| compound | space group | case | theory | remark | result |
|---|---|---|---|---|---|
| clean (-111) face of HfO2 in the monoclinic phase | - | O atom (in C3H7O; bonded to C, and to Hf of the surface) of the adsorbed product of the step Ti(OiPr)4 → Ti(OiPr)3* + OiPr*, adsorbed at a surface density of 0.76 × 10¹⁴ per cm² | r2SCAN on r2SCAN+rVV10 geometries | the product may have lower forms | Bader charge of O (ground state) -1.23 e; Bader charge of O (with the core hole, counting its charge) -0.73 e; adsorbate's gain of Bader electrons with the core hole (which overstates the charge transfer) 0.23 |
| ordered Hf0.5Zr0.5O2 | No. 7 | Al–N complex (Al(Zr)–N(O)), polar orthorhombic phase, Hf and Zr in alternate (001) planes, charge -1, spin 1/2, on the O site with 1 Hf and 2 Zr at a mean 2.11 Å, about C1 symmetry, nucleus: O with 2 Zr at 2.02 to 2.20 Å and 1 Hf at 2.12 Å, 2.7 Å from the atom with the most spin | r2SCAN on HSE06 geometries | - | quadrupole coupling eQVzz/h of ¹⁷O 1.37 MHz; net spin on the atom (in its Voronoi cell) 0.046 electrons |
| abstraction (PhEt)Ru(C4H6) + F → Ru(cyclo[C(CHCH3)CHCHCHCHCH])(CH2CHCHCH2) + HF in the gas phase | - | PhEt: ethylbenzene | PW6B95-D3(BJ)//ωB97X-D3(BJ) | the same calculation in ωB97M-V missed its lab check on activation energies | activation enthalpy at 298 K (from separated reactants, doublet path) -183.8 kJ/mol |
| Ti2CN | I41/amd | Sn migration by the vacancy mechanism, an ordered alloy, on Ti's site, paired with a vacancy of Ti | DFT (r2SCAN) | - | Bader charge of Sn (in the lowest state) 1.97 e; magnetic moment of Sn (in the lowest state) 0 μB; relaxation volume (in the lowest state) 4.5 Å³; shortest Sn-C distance (in the lowest state) 2.13 Å; shortest Sn-N distance (in the lowest state) 2.21 Å |
| SiH2I2 + SiHCl → SiH2ISiHClI (insertion, gas phase) | - | - | CCSD(T)//ωB97X-D3(BJ) | the same calculation in ωB97M-V missed its lab check on activation energies; its basis overbinds saddles with such heavy atoms, so the barrier is probably too low | activation enthalpy at 298 K (from separated reactants, singlet path) -11.8 kJ/mol |
| a-In–Ga–Zn–O with cation ratio In:Ga:Zn = 1:2:1 | - | In atom (bonded to 6 O; 3.96 Å from the defect) at an O vacancy with one H 3.9 Å away (charge -1; as H on metal; the missing O was bonded to 1 In and 2 Ga; the metals nearest to the vacant site are In at 1.4 Å, Ga at 1.7 Å, Zn at 2.2 Å, Ga at 2.8 Å and Zn at 3.6 Å) | HSE06 on r2SCAN geometries | such values missed their lab check, which had only other elements; a learned potential made the glass; metals trap two of the electrons, and in HSE06 such forms are almost never as stable as charge +1 | quadrupole coupling C_Q of ¹¹⁵In -159 MHz |
| amorphous Ga-Zn oxide (Ga:Zn = 1:1) | - | O atom (bonded to 2 Ga and 1 Zn; 3.16 Å from the defect) at interstitial H (charge -1; as a hydroxyl; nearest metals Zn at 2.4 Å, Zn at 2.5 Å, Ga at 2.6 Å, Ga at 2.8 Å and Zn at 3.0 Å) | LAK on r2SCAN geometries | such values missed their lab check; a learned potential made the glass; metals trap two of the electrons; includes a lasting rearrangement of the glass | quadrupole coupling C_Q of ¹⁷O 4.56 MHz |
| amorphous In2O3 | - | O atom (bonded to 4 In; 3.86 Å from the defect) at interstitial H (charge +1; as a hydroxyl; nearest metals In at 2.4 Å, In at 2.4 Å, In at 2.5 Å, In at 2.7 Å and In at 3.5 Å) | LAK on r2SCAN geometries | such values missed their lab check; a learned potential made the glass; the structure isn't a minimum in HSE06 | quadrupole coupling C_Q of ¹⁷O 3.28 MHz |